- 4H-SiC [P63mc], vacancy of Si, 4H polytype, charge -1, spin 3/2, on the hexagonal site of Si, about C3v symmetry, nucleus: C with 4 Si at 1.88 to 1.90 Å, 2.96 Å from the atom with the most spin, mean of 3 alike: HSE principal ¹³C hyperfine value (smallest in size) 3.41 MHz, principal ¹³C hyperfine value (middle in size) 3.46 MHz, principal ¹³C hyperfine value (largest in size) 6.56 MHz, core-polarization part of the isotropic ¹³C hyperfine coupling -0.94 MHz